{"compound": "Ca6Pt5Au", "space_group": "Immm, No. 71", "method": "r²SCAN", "cell volume per atom [Å^3/atom]": 21.2}